Simulation summary

Crystal; Symmetry; Method; Volume per atom [Å3/atom]
ScCrV2O6; C2/c; PBE; 11.6
CaNi₂Si₃; P4mm; r²SCAN; 14.8